At the band alignment in G0W0 (on r2SCAN's bands) level, the (010) surface of BaSrSi2N4 (Cmc21) shows an ionisation energy of the most stable surface (G₀W₀) of 2.95 eV and an electron affinity from one-shot GW of -1.60 eV. According to r2SCAN+D4, Al₄SbSiTe₃ (P3m1) has a computed E<sub>gap</sub> of 0.52 eV. At the DFT-r2SCAN level, Li<sub>29</sub>Mg<sub>6</sub>Ni<sub>4</sub> (I4/mmm) shows a shear modulus μ of 10 GPa and a Young's modulus of 25 GPa. According to DFT-r2SCAN, millerite (NiS) (R3m) has a net magnetization of 0.00 Bohr magnetons per atom. At the DFT-HSE06 level, Zn<sub>2</sub>BeO<sub>3</sub> (Imm2) shows a computed minimum vertical gap between the valence and conduction bands of 3.56 eV. At the DFT-r2SCAN level, Ag<sub>7</sub>ZnGa<sub>7</sub>RhTe<sub>4</sub>S<sub>12</sub> (P1) (remark: the magnetic order is undecided) shows a maximum on-site magnetic moment of 0.60 μB, a μ_0M_s of 0.00 T and a ferromagnetic stabilization energy relative to the lowest competing magnetic order of -1 meV per magnetic atom. At the DFT-r2SCAN level, CuZn2AlS4 (Pmn21) shows a B<sub>0</sub> of 82 GPa. At the r2SCAN+rVV10 level, ZrSnTe (P4/nmm) shows an E<sub>f</sub> of -0.83 eV/atom. At the DFT-r2SCAN level, Mn<sub>4</sub>AlSi<sub>3</sub>N<sub>8</sub> (P-4) shows a net magnetization of 0.04 Bohr magnetons per atom. According to DFT-r2SCAN, the (0001) surface of B10O9N4 (P-62m) (another cut) has a surface energy of 0.05 J m⁻². According to DFT-HSE06, Y<sub>2</sub>MgGeO<sub>6</sub> (P2<sub>1</sub>/c) has an ε(0) of 16.4. At the DFT-r2SCAN level, ErNiAl(11-21) (P-62m) (NSP calculation) shows a surface energy of 1.47 J m⁻². According to r2SCAN+rVV10, PdGaGeIrTe<sub>2</sub> (P2<sub>1</sub>/c) has a net magnetization of 0.00 Bohr magnetons per atom. At the r2SCAN+rVV10 level, As<sub>2</sub>O<sub>5</sub>(110) (C2/c) shows a surface energy of 0.88 J m⁻². At the DFT-r2SCAN level, RbCu2PaS4 (C2/m) shows a mass density of 4.89 g/cm³, an E<sub>hull</sub> (compound itself excluded from the hull) of -84 meV/atom and a cohesive energy (E<sub>coh</sub>) of 4.66 eV/atom. At the r2SCAN+rVV10 level, SrC<sub>2</sub>-II (C2/c) shows a B<sub>0</sub> of 50 GPa. At the r2SCAN+rVV10 level, RbWO<sub>3</sub>(211) (Pm-3m) shows a surface energy of 1.15 J m⁻². At the r2SCAN+rVV10 level, Ag<sub>7</sub>Hg<sub>4</sub>AlSn<sub>3</sub>TcTe<sub>8</sub>Se<sub>8</sub> (P1) shows an average volume per atom of 28.6 Å^3/atom. According to DFT-r2SCAN, Li<sub>2</sub>Mg<sub>5</sub>Ga<sub>4</sub>Te<sub>12</sub> (Pc) has a net magnetization of 0.00 Bohr magnetons per atom. At the r2SCAN (on a learned potential's structures, which DFT didn't relax again where its forces were small, with any size correction from that potential's own relaxations) level, GdPaO<sub>4</sub> (R-3m) shows a hydrogen interstitial migration energy for three-dimensional diffusion of 0.74 eV. At the HSE06 with spin-orbit coupling level, SrCu<sub>2</sub>SiSe<sub>4</sub> (I-42m) shows a computed E<sub>gap</sub> of 1.70 eV. At the DFT-r2SCAN level, Mn<sub>2</sub>Os<sub>3</sub>Si(10-13) (P-62m) shows an E<sub>vac</sub> − E<sub>F</sub> of 4.33 eV. At the DFT-r2SCAN level, Ca<sub>2</sub>PbO<sub>4</sub> (Fd-3m) shows a net magnetization of 0.00 Bohr magnetons per atom. According to DFT-HSE06, Cu3TaTe4 (P-43m) has a computed minimum vertical gap between the valence and conduction bands of 2.28 eV and a computed E<sub>g</sub> (with SOC) of 1.66 eV.